| Formula | Space group | System | Functional | Remark | Solution energy (Zr-rich, Pt from bulk Pt) [eV] | Solution energy (Si-rich, Pt from bulk Pt) [eV] |
|---|---|---|---|---|---|---|
| ZrSi2 | Cmcm | Pt on Si's site, the lowest of the inequivalent sites, rich limits set by the pure elements or spontaneous vacancies, ignoring other compounds | DFT-r2SCAN | not checked against measurements | -1.88 | -1.09 |